crystal	case	functional	remark	result
β-Si3N4(0001) functionalized with NH2 at 6.0/nm² and NH at 6.0/nm²	band of the antisymmetric Hf-N stretch of NH2 bonded to Hf (mixed with the rock of NH2 bonded to Hf; the lower in wavenumber of 2 such; one mode per cell) at the reacting site after the step N-H* + N-Hf(NH2)3* → (N)2Hf(NH2)2* + NH3 (earlier: HfCl4 binds at N-H and loses Cl as HCl, then NH3 replaces the grafted group's Cl with NH2, releasing HCl (three times)), 1.5 nm² cell	rev-vdW-DF2	the product may have lower forms	avg. bond length (stretching bonds) 2.108 Å
α-cristobalite SiO2(101) with 4.9 single silanols per nm²	band of the symmetric C-H stretch of CH3 bonded to Si (2 modes per cell) at the reacting site after the step O-H* + SiMe3(NC4H8) → O-SiMe2(NC4H8)* + CH4, 1.6 nm² cell	DFT (PBEsol)	the product may have lower forms	avg. bond length (stretching bonds) 1.104 Å
hydroxylated m-HfO2(-111) with 2.3 terminal and 2.3 bridging OH groups per nm²	band of the antisymmetric Mo-O stretch of O bonded to Hf and Mo (one mode per cell) at the reacting site after the step O-MoO2Cl* + H2O → O-MoO2(OH)* + HCl (earlier: MoO2Cl2 binds at O-H and loses Cl as HCl), 1.3 nm² cell	r2SCAN+rVV10	the product may have lower forms	avg. bond length (stretching bonds) 1.789 Å; Cartesian force constant of the bonded pair projected onto the bond axis 28.7 eV/Å²
hydroxylated α-Al2O3(0001) surface with 15.3 bridging OH groups per nm²	band of the O-H stretch of weakly hydrogen-bonded OH bonded to two Al (mixed with the O-H stretch of hydrogen-bonded OH bonded to two Al; one mode per cell) at the reacting site after the step O-H* + SiH2Cl2 → O-SiH2Cl* + HCl, 1.4 nm² cell	DFT (PBEsol)	the product may have lower forms	avg. bond length (stretching bonds) 0.973 Å